| compound | system | method | remark | EB(C 1s) − EB(C 1s of C bonded to 2 H, N and C in gas-phase Hf(NEtMe)4) [eV] | initial-state part of the C 1s shift (relative to C bonded to 2 H, N and C in gaseous Hf(NEtMe)4) [eV] | final-state (screening) part of the C 1s shift (relative to C bonded to 2 H, N and C in gaseous Hf(NEtMe)4) [eV] |
|---|---|---|---|---|---|---|
| hydroxylated monoclinic HfO2(-111), with 2.3 terminal OH and 2.3 bridging OH per nm² | C atom (bonded to 2 H, N and C; one of 4 alike) of intact adsorbed Hf(NEtMe)4, coverage 0.76 per nm² | r2SCAN ΔSCF on r2SCAN+rVV10 geometries | not checked against measurements | -0.60 | 0.35 | -0.95 |